First-principles data

With HSE06, we obtain for AgCo(SeO4)2 [C2/m] a theoretical lowest direct bandgap of 1.20 eV.

With HSE06, we obtain for InTaTeO5(TeO3) [Pca2_1] a theoretical lowest direct bandgap of 3.89 eV, a theoretical energy gap including spin-orbit interaction of 3.86 eV and a theoretical Eg^dir (with SOC) of 3.86 eV.